Within GGA-PBE, HfTiCrN3 (space group P3m1) (+2% biaxial strain in the (0001) plane, other dimensions held) (remark: doubtful) is found to have an E_strained − E_unstrained of 14.77 meV/atom. Within MACE-MPA-0 (machine-learned potential), Si2GeSn (space group R3m) (-3.6% biaxial strain in the (0001) plane, other dimensions held) is found to have an E_strained − E_unstrained of 33.12 meV/atom and an average in-plane stress (tensile positive) of -6.459 GPa. Within GFN1-xTB (tight binding), wurtzite GaAs (space group P6_3mc) (-3% biaxial strain in the (0001) plane) is found to have an E_strained − E_unstrained of 18.20 meV/atom and an average in-plane stress (tensile positive) of -4.312 GPa. NbTa2N3 (space group P-62m) (-1.5% biaxial strain in the (0001) plane, other dimensions held) was studied in PET-MAD-S 1.6 (machine-learned potential), where its E_strained − E_unstrained equals 10.89 meV/atom and its average in-plane stress (tensile positive) equals -11.23 GPa. Within r2SCAN+D3(BJ), wurtzite AlN (+1.5% biaxial strain in the (0001) plane, other dimensions held) is found to have an E_strained − E_unstrained of 7.733 meV/atom and an average in-plane stress (tensile positive) of 7.787 GPa. Within CHGNet 0.3.0 (machine-learned potential), MoWO6 (space group P4cc) (-1% biaxial strain in the (100) plane) (remark: doubtful) is found to have an E_strained − E_unstrained of 1.855 meV/atom and an average in-plane stress (tensile positive) of -1.937 GPa. Within CHGNet 0.3.0 (machine-learned potential), Al5In3Sb8 (space group Cm) (+3% biaxial strain in the (010) plane, other dimensions held) is found to have an E_strained − E_unstrained of 12.85 meV/atom and an average in-plane stress (tensile positive) of 2.045 GPa. Within GFN1-xTB (tight binding), β-Si3N4 (+2% uniaxial strain along [1-100], other dimensions held) is found to have an E_strained − E_unstrained of 4.472 meV/atom and a uniaxial normal stress (compression negative) of 6.277 GPa.